crystal & space group & system & functional & result \\
\hline
rhombohedral potassium thioantimonite (K$_3$SbS$_3$) & R3m, no. 160 & - & MS2 & electron effective mass 0.81 m0 \\
Sr2CuInO3S & P4/nmm & +1.6% biaxial strain in the (001) plane, other dimensions held & r²SCAN+D3(BJ)-ATM & strain energy E$_s$ 6.279 meV per atom; ⟨σ$_∥$⟩ (tension positive) 3.763 GPa \\